compound; space group; case; functional; net spin magnetisation per cell [μ_B]; highest spin magnetic moment among all atomic sites [μ_B]
Ag2ZnSiS4; Pc; I substituting for S (site 4 of 4), 1 in 16; r²SCAN+rVV10; 1; 0.264